Simulation summary

Formula  Symmetry  System  Method  Density of states within about 0.2 eV of the Fermi level [states/eV per atom]
HfTi₂AlN (110)  Cmcm, orthorhombic  film 8.9 angstroms in thickness  HSE  0.540